hybrid DFT (HSE06) run on barium tantalum gallium silicate (Ba3Ga3TaSi2O14) (space group P321, #150) finished: calculated minimum direct band gap = 5.74 eV, ρ_calc = 5.46 g/cm3, signed distance to the hull of all other phases (positive above) = -17 meV/atom
hybrid DFT (HSE06) run on Ga2GeI8 (space group C2/m) finished: calculated minimum direct band gap = 2.98 eV
hybrid DFT (HSE06) run on FeTiTaO6 (space group P42nm, #102) finished: calculated minimum direct band gap = 3.50 eV, ρ_calc = 6.50 g/cm3, signed distance to the hull of all other phases (positive above) = 30 meV/atom
hybrid DFT (HSE06) run on NaDyW2O8 (space group P2/c) (remark: 4f levels left out) finished: calculated minimum direct band gap = 5.14 eV, calculated E_gap with SO coupling = 5.01 eV